DFT results

r2SCAN+rVV10 gives a C atom (in C5H13InNO; bonded to 2 H and 2 C) of the adsorbed product of the step O-InMe(dmp)* + H2O → O-In(OH)(dmp)* + CH4 (earlier: InMe2(dmp) binds at O-H and loses Me as CH4; dmp = 3-dimethylaminopropyl) on hydroxylated (0001) slab of wurtzite ZnO (bridging OH: 5.6 nm⁻²) (coverage 0.92 per nm²) (remark: the slab has an unscreened polarization field; the product may have lower forms) a smallest bonded C–H distance of 1.09 Å, a longest C–H bond of 1.10 Å, a smallest bond length d(C–C) of 1.52 Å, a longest C-C bond distance of 1.53 Å and a height z (z = 0 at the top heavy atom of the adsorbate-free surface) of 4.4 Å.
optB88-vdW//rev-vdW-DF2 gives Ta–Br bond cleavage in TaBr* on Al-terminated Al3Ta(110) precovered to 2.9 I per nm² (1.4 nm² cell) (remark: the same calculation in rev-vdW-DF2 missed its lab check on clean surfaces' barriers) a ΔETS relative to the clean surface (gas-phase reference for both) of -1.01 eV.
HSE06 ΔSCF on r2SCAN geometries gives an O atom (neighbours Ga at 1.80 Å (which has 4 O), Ga at 1.83 Å (4 O), Zn at 2.03 Å (5 O)) in amorphous gallium zinc oxide with an atomic Ga:Zn ratio of 5:1 (defect-free, quenched sample 7) (remark: not checked against measurements; a learned potential made the glass) an O 1s binding energy relative to the average for oxygen in the defect-free film of -0.44 eV.
r2SCAN + harmonic transition-state theory predicts that an O vacancy near the interface of SiO2 on relaxed Si0.25Ge0.75(001) (0.1 Å into the Si0.25Ge0.75 from interface 1, total charge 0, reaction: Si-Si + HF → Si-F + H-Si) (remark: one path at one site in one model; an end point may not be fully relaxed; the path dips below its start; only H's modes are counted; no tunnelling; not checked against measurements) has a kH/kD for the forward reaction at 125 °C of 4.0 and a kH/kD for the forward reaction at 400 °C of 2.5.
r2SCAN gives C diffusion along the Σ11 (332)[1-10] symmetric tilt grain boundary in bcc Mo (remark: this method missed its lab check) an E_seg relative to the most stable bulk Mo site (negative = bound) of -2.14 eV.
RPBE + transition-state theory with a kT/h prefactor gives a regular In–O bond near the Al2O3/cation-terminated In0.5Ga0.5As(001) interface (0.5 Å into the amorphous Al2O3 from interface 1, the upper cation-terminated (001) face of In0.5Ga0.5As against Al2O3, total charge 0, reaction: In-O + H2O → In-OH + H-O) (remark: one path at one site in one model; the products have a lower arrangement; not checked against measurements) a log10 kr (s⁻¹, ZPE-corrected, T = 125 °C) of 5.2 and a log10 kr (s⁻¹, ZPE-corrected, T = 400 °C) of 8.6.
ωB97M(2) with measured sublimation enthalpies and rev-vdW-DF2's formation energy of the solid gives the reaction Cu(P(CH3)3)Cp(g) + 2 [AlH(CH3)2]2(g) → CuAl(s) + Al(CH3)2Cp(g) + 2 Al(CH3)3(g) + P(CH3)3(g) + 2 H2(g) (remark: the same calculation in ωB97M-V missed its lab check) a ΔrH(298 K) of 0.82 eV.
r2SCAN+rVV10 with HSE06 band edges predicts that molybdenum replacing magnesium in Mg3CdTe4 (P-43m, cubic) (an ordered alloy, in the growth that favours it most, with chemical potentials relative to the elements of -0.03 eV for Mo and -1.56 eV for Mg) (remark: an unsure finite-size correction; not checked against measurements) has a defect formation energy of the +3 charge state for EF at the valence band edge of 1.12 eV.